Computed values

RPBE on rescaled r2SCAN geometries run on NiAl (nickel monoaluminide) (Pm-3m), Br_i, in 1 bar HBr + 1 bar H2, provided no compound precipitates (remark: not checked against measurements; the small cell strains the interstitial, raising its energy) finished: log₁₀ c_eq (dissolved Br atoms per host atom, T = 100 °C) = -109.7, log₁₀ c_eq (dissolved Br atoms per host atom, T = 400 °C) = -62.9, log₁₀ c_eq (dissolved Br atoms per host atom, T = 800 °C) = -41.2
PBEsol on rescaled r2SCAN geometries run on Mo (Im-3m), interstitial Br, under 1 bar each of HBr and H2, if no compound forms (remark: not checked against measurements; the small cell strains the interstitial, raising its energy) finished: log₁₀ c_eq (dissolved Br atoms per host atom, T = 100 °C) = -120.7, log₁₀ c_eq (dissolved Br atoms per host atom, T = 400 °C) = -68.9, log₁₀ c_eq (dissolved Br atoms per host atom, T = 800 °C) = -44.8